Formula	Symmetry	Theory	Result
B2P2O7F2	C2	r2SCAN	shear modulus μ 29 GPa; elastic modulus 67 GPa
Na2GeBrCl3	Cm	r2SCAN+rVV10	incompressibility 19 GPa